Computed values

DFT-r2SCAN gives orthorhombic In2Ga2AsSb3 [Pmm2] ((100) in-plane biaxial strain of +2%, no out-of-plane cell relaxation) a lowest optical phonon at the zone centre (negative if imaginary) of 42.69 cm⁻¹. DFT-PBEsol predicts that tetragonal KNaCdTe2 [I-4m2] has a bulk modulus of 19 GPa.